Simulation summary

[DFT-r2SCAN] Σ5 (110)/(7-10)[001] asymmetric tilt grain boundary in bcc Nb (remark: may depend on the cell's size): minimum Nb-Nb internuclear distance = 2.57 Å